Crystal; Symmetry; Theory; Result
monoclinic Cu2Au3Zn2; C2/m, #12; r²SCAN; "nearest neighbours (Cu–Cu) 2.54 Å; nearest neighbours (Cu–Zn) 2.56 Å; nearest neighbours (Cu–Au) 2.62 Å"
Mg3Cu2Al7; R-3m; r²SCAN; "nearest neighbours (Cu–Al) 2.49 Å; nearest neighbours (Al–Al) 2.66 Å; nearest neighbours (Mg–Cu) 3.11 Å; nearest neighbours (Mg–Al) 3.12 Å"
V5MnRu4; P4/mmm; r²SCAN; "nearest neighbours (V–Mn) 2.56 Å; nearest neighbours (V–Ru) 2.58 Å"
monoclinic Rb3K2NaI6; C2/m, #12; r2SCAN+rVV10; "nearest neighbours (Na–I) 3.32 Å; nearest neighbours (K–I) 3.48 Å; nearest neighbours (Rb–I) 3.59 Å"
trigonal RbIrCdH6; P312, #149; r²SCAN; "nearest neighbours (Ir–H) 1.66 Å; nearest neighbours (Cd–H) 2.16 Å; nearest neighbours (Rb–H) 2.68 Å"
tetragonal SrMg2InGe; I4mm, #107; r²SCAN; "nearest neighbours (In–Ge) 2.71 Å; nearest neighbours (Mg–Ge) 2.78 Å; nearest neighbours (Sr–Ge) 3.49 Å"
tetragonal Y2MgIn2; P4/mbm, #127; r²SCAN; "nearest neighbours (In–In) 2.90 Å; nearest neighbours (Mg–In) 2.99 Å; nearest neighbours (Y–In) 3.14 Å"
cubic BaPdAs; P213, #198; r2SCAN+rVV10; "nearest neighbours (Pd–As) 2.45 Å; nearest neighbours (Ba–As) 3.32 Å"
TlRu(SO4)2; R-3; r²SCAN; "nearest neighbours (S–O) 1.46 Å; nearest neighbours (Ru–O) 2.04 Å; nearest neighbours (Tl–O) 2.95 Å"
rhombohedral La2Rh7; R-3m, #166; r²SCAN; "nearest neighbours (Rh–Rh) 2.62 Å; nearest neighbours (La–Rh) 3.04 Å"
SrRhIrGa2; P4/nmm; r²SCAN; "nearest neighbours (Rh–Ga) 2.49 Å; nearest neighbours (Ir–Ga) 2.52 Å; nearest neighbours (Sr–Rh) 3.26 Å"
monoclinic La6InSb2Te3; C2/m, #12; r2SCAN+rVV10; "nearest neighbours (La–In) 3.21 Å; nearest neighbours (La–Sb) 3.21 Å; nearest neighbours (La–Te) 3.28 Å"
cubic ErCu2In; Fm-3m, #225; r²SCAN; "nearest neighbours (Cu–In) 2.83 Å; nearest neighbours (Er–Cu) 2.83 Å"
cubic HfMnRuIr; F-43m, #216; r²SCAN; "nearest neighbours (Hf–Ru) 2.72 Å; nearest neighbours (Mn–Ir) 2.72 Å; nearest neighbours (Mn–Ru) 2.72 Å"
monoclinic ordered ScPtSb0.5As0.5; Pm, #6; r²SCAN; "nearest neighbours (Sc–Pt) 2.64 Å; nearest neighbours (Pt–As) 2.65 Å; nearest neighbours (Pt–Sb) 2.71 Å"
C14H15NO; P-1; r2SCAN+rVV10; "nearest neighbours (C–H) 1.08 Å; nearest neighbours (C–C) 1.35 Å; nearest neighbours (C–O) 1.38 Å; nearest neighbours (C–N) 1.45 Å"
tetragonal Pt6InSb; P4/mmm, #123; r²SCAN; "nearest neighbours (Pt–In) 2.85 Å; nearest neighbours (Pt–Pt) 2.85 Å; nearest neighbours (Pt–Sb) 2.85 Å"
monoclinic Cs3AlTe3; P21/c, #14; r2SCAN+rVV10; "nearest neighbours (Al–Te) 2.60 Å; nearest neighbours (Cs–Te) 3.67 Å"
ScIr3B2; P6/mmm; r²SCAN; "nearest neighbours (Ir–B) 2.16 Å; nearest neighbours (Sc–Sc) 2.90 Å"
K2Se3; Cmc21; r2SCAN+rVV10; "nearest neighbours (Se–Se) 2.40 Å; nearest neighbours (K–Se) 3.23 Å"
monoclinic MgAl6O10; Cm, #8; r²SCAN; "nearest neighbours (Al–O) 1.73 Å; nearest neighbours (Mg–O) 1.88 Å"
Sr2Ag2In; P4/mbm; r²SCAN; "nearest neighbours (Ag–Ag) 2.78 Å; nearest neighbours (Sr–Ag) 3.15 Å; nearest neighbours (Ag–In) 3.25 Å"
hexagonal SmMgPt; P-62m, #189; r²SCAN; "nearest neighbours (Mg–Pt) 2.73 Å; nearest neighbours (Sm–Pt) 3.04 Å"
orthorhombic CaLa2Ni2; Cmmm, #65; r²SCAN; "nearest neighbours (Ni–Ni) 2.67 Å; nearest neighbours (La–Ni) 2.92 Å; nearest neighbours (Ca–Ni) 3.32 Å"
monoclinic C13H14BrNO4; C2, #5; r2SCAN+rVV10; "nearest neighbours (C–H) 1.08 Å; nearest neighbours (C–O) 1.21 Å; nearest neighbours (O–N) 1.22 Å; nearest neighbours (C–C) 1.39 Å; nearest neighbours (C–Br) 1.90 Å"
Y5Sc4Pt4; I4/m; r²SCAN; "nearest neighbours (Sc–Pt) 2.71 Å; nearest neighbours (Y–Pt) 2.96 Å"
monoclinic GaCrS3; C2/c, #15; r²SCAN; "nearest neighbours (Ga–S) 2.25 Å; nearest neighbours (Cr–S) 2.37 Å"
tetragonal Ti3TcRh2; P4/mmm, #123; r²SCAN; "nearest neighbours (Ti–Tc) 2.64 Å; nearest neighbours (Ti–Rh) 2.65 Å"
monoclinic Sr2SnGeN; P21/m, #11; r2SCAN+rVV10; "nearest neighbours (Ge–N) 1.87 Å; nearest neighbours (Sr–N) 2.49 Å; nearest neighbours (Sn–Ge) 2.65 Å"
orthorhombic PdSi2; Cmce, #64; r²SCAN; "nearest neighbours (Si–Si) 2.40 Å; nearest neighbours (Pd–Si) 2.47 Å"
tetragonal Rb2PtCl4F2; I4/mmm, #139; r2SCAN+rVV10; "nearest neighbours (Pt–F) 1.96 Å; nearest neighbours (Pt–Cl) 2.32 Å; nearest neighbours (Rb–Cl) 3.37 Å"
CaAu2In2; P21/m; r²SCAN; "nearest neighbours (Au–In) 2.72 Å; nearest neighbours (Ca–Au) 3.03 Å"